DFT results

RbNaPo [P4/nmm] | PBEsol (remark: without LO-TO splitting) | top zone-centre optical mode 172 cm^-1
Rh7Zn [Fm-3m] | GFN1-xTB (tight binding) (remark: without LO-TO splitting) | top zone-centre optical mode 223 cm^-1
gallium arsenide (GaAs5) [Cc], at 6 GPa | LDA+SOC | mean density of states in a window of roughly ±0.4 eV centred on E_F 0.338 states/eV per atom
Sc3In3HfSe8 [R-3m] | optB88-vdW (remark: doubtful: it includes the strain energy of another functional's geometry) | enthalpy of formation -1.28 eV/atom
MgZnSiAl2 [I4mm], +2% uniaxial strain along [110] | r2SCAN+D4 | mean density of states in a window of roughly ±0.2 eV centred on E_F 0.295 states/eV per atom | energy relative to the unstrained structure 1.456 meV per atom | uniaxial stress σ (positive in tension) 1.409 GPa
NbIrCoAl [P42/mmc] | r2SCAN | mean density of states in a window of roughly ±0.2 eV centred on E_F 0.277 states/eV per atom | spin polarisation of the electronic states near the Fermi level 63.75 % | maximum site-projected spin moment 1.657 μB
SnGe3Pb6 [I-4m2], -1.5% biaxial strain in the (001) plane | PET-MAD-S 1.6 (machine-learned potential) | energy relative to the unstrained structure 2.543 meV per atom | mean biaxial stress (tension positive) -0.769 GPa
silver thioarsenate [Pmn2_1], +1% biaxial strain in the (100) plane | r2SCAN | orientationally averaged effective hole mass (harmonic average) 0.943 m_0 | energy relative to the unstrained structure 1.049 meV per atom | mean biaxial stress (tension positive) 0.774 GPa
NiPdZn10 intermetallic [Imm2], +0.75% uniaxial strain along [010] | r2SCAN | mean density of states in a window of roughly ±0.4 eV centred on E_F 0.274 states/eV per atom | energy relative to the unstrained structure 0.364 meV per atom | uniaxial stress σ (positive in tension) 1.064 GPa
lead cadmium sulfide (PbCd4S5) [R3m] | r2SCAN | atomic volume 27.2 Å3/atom
pyrite-type SiN2, -1.2% uniaxial strain along [001] | HSE06 | atomic volume 7.1 Å3/atom
SbP3N4 [Cm] | PET-OMat-S (machine-learned potential) | enthalpy of formation 0.11 eV/atom
Nb3Mo13 intermetallic [Amm2], at 10 GPa | r2SCAN | atomic volume 15.4 Å3/atom
scandium chromium aluminum oxide (ScCr2AlO6) [R3] | r2SCAN (remark: without LO-TO splitting) | top zone-centre optical mode 682 cm^-1
TaAu [Cmme] | r2SCAN+rVV10 (remark: doubtful: it includes the strain energy of another functional's geometry) | enthalpy of formation -0.11 eV/atom
Sr2CoO2ClI [I4mm] | PET-OMat-S (machine-learned potential) (remark: without LO-TO splitting) | top zone-centre optical mode 448 cm^-1
Cs2PbF2Br4 [C2/m] | HSE06 | atomic volume 36.2 Å3/atom
Ga5P3As2 [C2], -3% biaxial strain in the (010) plane | rSCAN (remark: doubtful) | CBM effective mass 0.30 m_0
germanium carbide [P3m1] | r2SCAN (remark: doubtful: the cell isn't fully relaxed) | calculated E_g 2.23 eV
Nb2Ta5 intermetallic [I4/mmm] | MACE-MPA-0 (machine-learned potential) | lowest optical-branch frequency at the BZ center (negative for an imaginary mode) 38.93 cm^-1
Fe3Ir2Ni5 intermetallic [P3m1], -1.5% uniaxial strain along [0001] | PBEsol | mean density of states in a window of roughly ±0.2 eV centred on E_F 1.316 states/eV per atom | spin polarisation of the electronic states near the Fermi level -13.73 % | maximum site-projected spin moment 2.512 μB | energy relative to the unstrained structure 2.372 meV per atom | uniaxial stress σ (positive in tension) -4.644 GPa
r-boron nitride | LDA | orientationally averaged effective hole mass (harmonic average) 0.893 m_0
Sc4CoCu3 intermetallic [P4/mmm] | HSE06 | enthalpy of formation -0.34 eV/atom
Ta3W2Mo3 intermetallic [Imm2], -0.5% biaxial strain in the (010) plane | r2SCAN | largest W–ligand distance in the first coordination shell 3.206 angstrom | lattice strain Δd/d_0 of the (010) planes 0.544 %